First-principles data

crystal  space group  system  method  enthalpy of formation [eV atom⁻¹]
Pr24Mg7Pd  P4/mmm  no spin  r2SCAN meta-GGA  0.0
shandite Sn$_{2}$Rh$_{3}$S$_{2}$  -  -  r²SCAN+rVV10  -0.6
In$_{24}$Sc$_{7}$SbS$_{48}$  R3  -  r²SCANh  -1.0
AlInO$_{3}$  P6$_{3}$/mmc  -  r²SCAN+rVV10  -2.6